Calculated properties

Calculations on ScIn2GaO6 (No. 146) with SevenNet-l3i5 (machine-learned potential) yield a θ_D from elastic constants of 477.1 K. Calculations on the (11-20) surface of Ge3Si (R3m) (4.0 Å film, hydrogen-capped) with r2SCAN yield a VBM depth below vacuum of 5.1 eV. Calculations on CaLiAs(10-10) (No. 189) (d_slab = 18.6 Å) with PBE yield a VBM depth below vacuum of 3.0 eV. Calculations on Li3InGa(11-20) (No. 160) (d_slab = 9.0 Å) with PBEsol yield an avg. NN distance r_NN of 2.710 angstrom, a slab thickness between the outermost nuclei of 7.551 angstrom and a minimum interatomic distance of 2.667 angstrom. Calculations on Ir2PdNiSi3Ge (Pm) with LDA yield a D(E) averaged from about 0.4 eV below to about 0.4 eV above E_F of 0.274 states/eV per atom and a mixing energy relative to Ir2PdNiSi4 and Ir2PdNiGe4 in the Pm structure of 17.01 meV per atom. Calculations on a (110)-oriented film of CdO (approx. thickness 14 Å, Mg instead of the outermost Cd) with HSE06@PBE yield a VBM depth below vacuum of 6.2 eV. Calculations on Sb2SSeI2 (No. 26) with LDA yield an average electron effective mass of 0.30 m_e. With WC, we obtain for a neutral vacancy on the O sublattice (V_O) (6-fold site) in SrCu2O3 (No. 65) (36-atom supercell, elemental reference states) (remark: doubtful: it includes the strain energy of another functional's geometry) an energy of formation of 3.2 eV. With PBE, we obtain for CoCuAl2 (No. 123) a D(E) averaged from about 0.4 eV below to about 0.4 eV above E_F of 0.443 states/eV per atom. Calculations on a (100)-oriented film of W4Mo (~13 Å slab cut parallel to {211} of the cubic parent structure, with Co occupying the outermost W sites) with PBEsol yield a D(E) averaged from about 0.2 eV below to about 0.2 eV above E_F of 0.780 states/eV per atom. With LDA, we obtain for HfTiS2Se2 (No. 10) (remark: doubtful) a D(E) averaged from about 0.4 eV below to about 0.4 eV above E_F of 0.208 states/eV per atom. Calculations on CuBi (P63/mmc) with PET-OMAD-S (machine-learned potential) yield a V/N of 21 Å3/atom. With r2SCAN, we obtain for a neutral Se antisite on the Pb site (Se_Pb) in Pb2SSe (No. 166) (28-atom supercell, elemental reference states) (remark: doubtful: it includes the strain energy of another functional's geometry) an energy of formation of 2.7 eV. Calculations on a neutral Si vacancy (site 4 of 4) in HfTi3Si4 (Pm) (32-atom cell, from the pure elements) with PBEsol yield an energy of formation of 3.0 eV. Calculations on the (11-20) surface of NiAs-type NiBi (P63/mmc) (4.1 Å film) with SevenNet-l3i5 (machine-learned potential) yield a surface formation energy of 0.4 J m⁻². With r2SCAN, we obtain for Hf2TiVO8 (No. 1) a largest atomic spin magnetic moment of 0.745 μ_B. With PBE0@PBE, we obtain for a Ge-for-B substitution (Ge_B) in BaGaBO3H2 (No. 176) (25% Ge-doped) a calculated occupied-unoccupied gap of 1.909 eV, a M_tot per cell of 1 μ_B and a largest atomic spin magnetic moment of 0.139 μ_B. With PBEsol, we obtain for Cu2InAlO4(11-20) (No. 164) (d_slab = 6.1 Å) an electron affinity of 4.2 eV. With r2SCAN, we obtain for CdHgSSe (No. 156) a calculated E_gap of 0.3 eV. With PET-MAD-S 1.6+D3(BJ) (machine-learned potential), we obtain for wurtzite LiI a formation energy of -1.6 eV per atom. In the lab, LiI (Fm-3m) shows a formation enthalpy of -270.08 kJ/mol (single crystal, 298.15 K, solution calorimetry). With r2SCAN0, we obtain for Ta3SbO10 (No. 6) a calculated largest gap near E_F of 4.516 eV and a calculated occupied-unoccupied gap of 4.516 eV. With PBE, we obtain for Zn substituting for Si (site 2 of 2) in PdNiSi2 (Pmn21) (1 in 16) a D(E) averaged from about 0.4 eV below to about 0.4 eV above E_F of 0.284 states/eV per atom. Calculations on BaMn2P2 (No. 139) with PET-OMat-S (machine-learned potential) yield a V/N of 19 Å3/atom. Calculations on Sc3AlInN5 (No. 10) with PBE (remark: doubtful: it includes the strain energy of another functional's geometry) yield a formation energy of -1.4 eV per atom. With LDA, we obtain for wurtzite-derived ZnSiN2(100) (d_slab = 7.9 Å) an electron affinity of 3.5 eV. With PET-OMAD-S (machine-learned potential), we obtain for ZrTa2C3(001) (No. 71) (d_slab = 14.5 Å) a surface formation energy of 4.1 J m⁻². With PBE, we obtain for ZnP2O6(001) (No. 15) (d_slab = 4.7 Å) a surface formation energy of 0.8 J m⁻². Calculations on Ti3CN2(010) (No. 65) (d_slab = 12.7 Å) with PET-MAD-S 1.6 (machine-learned potential) yield a surface formation energy of 1.6 J m⁻². Calculations on Ge3Si5 (No. 6) with PBEsol yield a calculated E_gap of 0.5 eV. With LDA, we obtain for BiFeO2S (No. 99) a largest atomic spin magnetic moment of 3.750 μ_B. Calculations on CuPt-ordered In2AsSb(11-20) (d_slab = 8.9 Å) with PBE yield a VBM depth below vacuum of 4.6 eV. Calculations on TiHfCN(11-20) (No. 160) (d_slab = 6.3 Å) with PBE (remark: doubtful) yield a D(E) averaged from about 0.2 eV below to about 0.2 eV above E_F of 0.431 states/eV per atom.